## α-cristobalite SiO2(101) with 2.4 OSiMe3 and 2.4 OH per nm², C atom (in a molecule with no bond to the surface; bonded to H and 2 C; one of 3 alike) of intact adsorbed pyridine, coverage 0.61 per nm²
r2SCAN ΔSCF on r2SCAN+rVV10 geometries results
remark: not checked against measurements; one of several forms of this termination
core-level C 1s binding-energy shift (relative to C bonded to H and 2 C in gaseous pyridine, 1.39 and 1.39 Å from its heavy neighbours): -0.23 eV
initial-state part of the C 1s shift (relative to C bonded to H and 2 C in gaseous pyridine, 1.39 and 1.39 Å from its heavy neighbours): 0.62 eV
final-state (screening) part of the C 1s shift (relative to C bonded to H and 2 C in gaseous pyridine, 1.39 and 1.39 Å from its heavy neighbours): -0.85 eV